DFT results

Task: estimate the MACE-MPA-0 (machine-learned potential) result for Mg2SiO4 (space group C2/m) (at 7.5 GPa).
Answer: enthalpy relative to the Pnma phase 239.1 meV per atom